V2Ru3Ir3 (P-6m2) by PET-MAD-S 1.6 (machine-learned potential) -> volume 13.6 Å³ per atom
TiVNb6 (P4/mmm) by DFT (r2SCAN) -> volume 17.3 Å³ per atom
PdNi2Ga (P4/mmm, No. 123), -1.6% isotropic strain within the (110) plane by PET-OMat-S (machine-learned potential) -> volume 12.5 Å³ per atom
Si2Sn (P4/nmm, No. 129) by DFT (r2SCAN) -> volume 24.1 Å³ per atom